{"formula": "Cu", "sg": "Fm-3m", "case": "atomic selenium adsorbed on the (111) surface, unreconstructed vicinal (557) surface, close-packed A-type steps (square microfacet), terrace width 12.4 Å, one Se per 7.6 Å of step length, Se at a mid-terrace fcc hollow site, bound to 3 terrace Cu atoms", "xc": "GGA-PBEsol", "vertical distance above the unrelaxed terrace plane [Å]": 1.76, "minimum Se-Cu distance [Å]": 2.33}
{"formula": "SiH₃N(C(CH₃)(NCH(CH₃)₂))(CH(CH₃)₂) on the Co/Si-terminated CoSi₂(110) surface", "xc": "optB88-vdW//rev-vdW-DF2", "remark": "the same calculation in rev-vdW-DF2 missed its lab check; some starts fell apart, so it may be short-lived", "adsorption energy E_ads (negative = bound) [eV]": -0.89, "formation energy referenced to gas-phase CH₄, NH₃, SiH₄ and H₂ [eV]": 5.48}
{"formula": "amorphous In-Ga-Zn oxide (In:Ga:Zn = 2:1:2)", "case": "O atom (bonded to 1 In, 1 Ga and 1 Zn; 3.47 Å from the defect) at interstitial H (charge -1; as a hydroxyl; nearest metals Zn at 2.3 Å, Ga at 2.5 Å, Ga at 2.5 Å, Zn at 2.6 Å and Zn at 2.8 Å)", "xc": "r2SCAN meta-GGA", "remark": "such values missed their lab check; a learned potential made the glass; metals trap two of the electrons, and in HSE06 such forms are almost never as stable as charge +1", "¹⁷O C_Q [MHz]": 5.42, "quadrupolar asymmetry": 0.76}
{"formula": "a-Al₂O₃ with an OH site density of 7.2 sites/nm²", "case": "reaction O-H* + Ru(EtCp)2 → O-Ru(EtCp)* + EtCpH (Ru(EtCp)2 = bis(ethylcyclopentadienyl)ruthenium) at a full inhibitor layer of aniline (bound by aniline + OH* → C6H6N* + H2O; 4.5 per nm²), less one molecule per cell,, A = 1.11 nm², P = 10 Pa", "xc": "transition-state theory on optB88-vdW//r2SCAN+rVV10", "remark": "not checked against measurements; a surface atom is drawn up, over an unknown barrier; crowded by its periodic images; from a constrained structure, not a true saddle; one patch of a glass that a learned potential made; the slab has a lower form; with estimated vibrations", "log10(k/s⁻¹) from the adsorbed state at 250 °C": -30.4}
{"formula": "gaseous Ru(allyl)(CO)⁻", "case": "singlet, anion of: (allyl)(carbonyl)ruthenium", "xc": "ωB97X-D3(BJ)", "remark": "a ground state's spin is unsure", "vibrational zero-point energy [eV]": 2.103}
{"formula": "InGaZnO₄ (amorphous, bare surface)", "case": "Si atom (bonded to 3 Cl and Si, and to O of the surface) of intact adsorbed Si2Cl6, coverage 0.86 × 10¹⁴ cm⁻²", "xc": "HSE06 ΔSCF on r2SCAN+rVV10 geometries", "remark": "not checked against measurements; one small patch, and a learned potential made the glass; at best metastable, as a reacted form is lower", "Si 2p3/2 core-level shift with respect to Si bound to 3 Cl and another Si in gaseous Si₂Cl₆ [eV]": -0.49}
{"formula": "fluorinated β-Ga2O3(010), with 2.9 terminal F and 8.7 bridging F per nm²", "case": "etch step HBr(g) → Br (on 1 Ga) + H (on 1 O) (HBr splitting its H-Br bond, starting over Ga and O), 1.37 nm² cell", "xc": "r2SCAN+rVV10", "remark": "the surface is metastable, as it has a lower form; charges from the smooth valence density", "net Bader charge on the atoms originating from the gas at the transition state [e]": 0.06, "total Bader charge Q of the gas-derived atoms in the adsorbed-product structure [e]": 0.17}
{"formula": "the reaction Mo(EtCp)* + O* → Mo(cyclo[C(CHCH3)CHCHCHCH])* + OH* on Mo(110)", "xc": "r2SCAN+rVV10//rev-vdW-DF2", "remark": "this method puts whole depositions too far uphill", "ΔE_rxn (species adsorbed separately) [eV]": 0.41}
{"formula": "gaseous RuO3F", "case": "name: fluorotrioxoruthenium", "xc": "CCSD(T)//ωB97X-D3(BJ)", "remark": "not checked against measurements", "vertical electron affinity EA_v [eV]": 2.74, "adiabatic electron affinity EA_ad [eV]": 3.35}
{"formula": "gaseous GeH2(tBu)", "case": "name: (tert-butyl)dihydridogermanium", "xc": "binary-encounter-Bethe (BEB) theory on Hartree-Fock orbitals with an ωB97M-V threshold", "remark": "not checked against measurements", "Maxwellian EII rate coefficient at kT_e = 2 eV [m³/s]": 5.7e-16, "Maxwellian EII rate coefficient at kT_e = 3 eV [m³/s]": 3.7e-15, "Maxwellian EII rate coefficient at kT_e = 5 eV [m³/s]": 2.2e-14, "Maxwellian EII rate coefficient at kT_e = 10 eV [m³/s]": 1.1e-13}
{"formula": "[CrO₂Cl₂(OH)]⁻(aq)", "case": "singlet, trigonal-bipyramidal structure", "xc": "B3LYP-D4/C-PCM with no outer waters", "highest normal-mode frequency (harmonic) [cm-1]": 3726}
{"formula": "CuAl₂", "sg": "I4/mcm", "case": "interstitial carbon atom, ground-state configuration, C adjacent to 4 Al", "xc": "r2SCAN meta-GGA", "energy quantum of the softest of the three localised carbon vibrations with the host held fixed [meV]": 61, "second-lowest of the three local vibrational mode energies of C (host atoms fixed) [meV]": 61, "vibrational quantum hν of C in a rigid host (stiffest of three modes) [meV]": 87}
{"formula": "an O vacancy near the interface of amorphous SiO2 on amorphous InGaZnO4 (model 2)", "case": "2.3 Å into the amorphous InGaZnO4 from interface 1, at a site bonded to 1 Ga + 1 In + 1 Zn, Fermi level at the VBM of amorphous InGaZnO4, against O2 molecules", "xc": "HISS", "remark": "one site in one model; the defect moves or rebonds away from this site; not converged with the cell's size; an unsure charge correction; a lower structure may be missing; not checked against measurements", "formation energy, charge state +2 [eV]": -3.53}
{"formula": "Al(C₂H₅)₂ + RuCl₄ → Al(C₂H₅)₂Cl + RuCl₃ reaction with all species adsorbed on Al-terminated RuAl(100)", "xc": "r2SCAN+rVV10//rev-vdW-DF2", "remark": "the same calculation in rev-vdW-DF2 missed its lab check", "E_act vs. separately adsorbed reactants [eV]": 0.28}
{"formula": "Si", "case": "substitutional rhodium, charge -1, atom: Si with 3 Si at 2.29 to 2.36 Å and 1 Rh at 2.31 Å, 2.3 Å from the defect", "xc": "r2SCAN ΔSCF", "remark": "such values missed their lab check; one k-point can split like atoms by about 0.3 eV; the frozen core may make Si's shifts 10 to 20% too large", "Si 2p core-level shift relative to the perfect crystal [eV]": -1.03, "Si 2p initial-state CLS vs. defect-free bulk [eV]": -0.93, "final-state contribution to the Si 2p core-level shift relative to the perfect crystal [eV]": -0.10}
{"formula": "prereaction complex for the ligand exchange Nb(CH₃)₃Cl₂(g) + AlH₃(g) → NbH(CH₃)₃Cl(g) + AlH₂Cl(g)", "case": "spin multiplicity 1", "xc": "PBE0-D3(BJ)//ωB97X-D3(BJ)", "remark": "not checked against measurements", "H − H(separated reactants) at 298 K [kJ/mol]": -74.2}
{"formula": "H at an O vacancy site in amorphous In Zn oxide with In and Zn in the atomic ratio 1:5", "case": "Zn–H–Zn bridge in charge state 0, bonds of 1.75 and 1.80 Å, min. H···O separation 2.70 Å", "xc": "r2SCAN meta-GGA", "remark": "a learned potential made the glass", "H Bader charge [e]": -0.48}
{"formula": "an isolated pair of neutral B and Au atoms", "case": "lowest electronic state found, spin-unrestricted", "xc": "scalar-relativistic r2SCAN", "⟨S²⟩ at 0.5 Å": 2.02, "⟨S²⟩ at 0.6 Å": 2.04, "⟨S²⟩ at 0.7 Å": 0.00, "⟨S²⟩ at 0.8 Å": 0.00, "⟨S²⟩ at 0.9 Å": 0.00, "⟨S²⟩ at 1 Å": 0.00}
{"formula": "gas-phase ion-pair formation e⁻ + ZrMe(OMe) → Zr(OMe)⁺ + CH3⁻ + e⁻", "xc": "B2GP-PLYP-D3(BJ)//ωB97X-D3(BJ)", "remark": "not checked against measurements; a ground state's spin is unsure", "thermochemical reaction threshold ΔE(0 K) [eV]": 8.71}
{"formula": "gaseous MoCl4(OH)⁺", "case": "singlet, cation of: tetrachloro(hydroxo)molybdenum", "xc": "ωB97X-D3(BJ)", "shortest center-to-ligand Mo-Cl distance [Å]": 2.163, "largest Mo–Cl separation between centre and ligand [Å]": 2.251, "r(Mo-O) [Å]": 1.799, "Cl-Mo-Cl bond angle (min.) [degrees]": 83, "maximum Cl-Mo-Cl angle [degrees]": 123, "min ∠Cl-Mo-O [degrees]": 82}
{"formula": "an isolated pair of neutral K and Xe atoms", "case": "lowest electronic state found, relative to the separate atoms", "xc": "scalar-relativistic MP2", "remark": "not checked against measurements", "V(r = 1.5 Å) [eV]": 38.59, "V(r = 1.6 Å) [eV]": 28.86, "V(r = 1.8 Å) [eV]": 16.12, "V(r = 2 Å) [eV]": 8.886, "V(r = 2.2 Å) [eV]": 4.814, "V(r = 2.4 Å) [eV]": 2.570}
{"formula": "pseudomorphic Rh on clean TaC(100)", "xc": "rev-vdW-DF2", "remark": "the same calculation in r2SCAN+rVV10 missed its lab check on wetting", "film growth energy per atom for ML 1 with unstrained bulk metal as the reference (negative sign = wetting) [eV]": 0.43, "layer 2 addition energy per atom, relative to the equilibrium bulk metal [eV]": 0.61, "layer 3 addition energy per atom, relative to the equilibrium bulk metal [eV]": -0.12, "Δγ for the first monolayer, bulk-metal reference [J m⁻²]": 0.70, "first-layer binding energy per atom with respect to isolated gas-phase atoms (positive if bound) [eV]": 5.68}
{"formula": "CH₃N(CH₂)CH₃/Ru(0001) adsorption system", "xc": "r2SCAN+rVV10//rev-vdW-DF2", "remark": "the same calculation in rev-vdW-DF2 missed its lab check", "formation energy referenced to gas-phase CH₄, NH₃ and H₂ [eV]": 1.66}
{"formula": "stack of monoclinic HfO2(001) between Ti3AlC(001) electrodes", "case": "the stack's interface 1", "xc": "r2SCAN meta-GGA", "remark": "one small model of the interface; the same calculation in HSE06 failed its lab check on electron barriers", "p-type SBH, EF − E_VBM(oxide) [eV]": 4.02}